Within HSE06-D3(BJ)//r2SCAN+rVV10, tricarbonyl(trimethylenemethane)ruthenium adsorbed on (-111) facet of monoclinic HfO2 bearing 2.3 terminal and 6.9 bridging chlorine atoms per square nanometer (1.31 nm² of surface per supercell) (remark: not checked against measurements; includes the strain of a crowded layer) is found to have an energy change on adsorption of the intact molecule (negative if bound) of -0.62 eV.
Within transition-state theory on r2SCAN+rVV10, the reaction Ru(EtCp)2 → C14H17Ru* + H* (by C-H scission; Ru(EtCp)2 = bis(ethylcyclopentadienyl)ruthenium) at a full inhibitor layer of imidazole (bound by imidazole → C3H3N2* + ½ H2; 4.4 per nm²), less one molecule per cell, on bare (0001) face of ruthenium (10 Pa gas pressure, 1.57 nm² cell) (remark: not checked against measurements; with estimated vibrations) is found to have a kB T² d ln k/dT for the reaction from the adsorbed state at 250 °C of 0.30 eV, a log10 of the prefactor of the reaction from the adsorbed state in s⁻¹ at 250 °C of 12.8, a log10 k_fwd (k_fwd in s⁻¹, adsorbed reactant) at 250 °C of 9.9 and a log10 of the reaction probability at 250 °C of -0.1.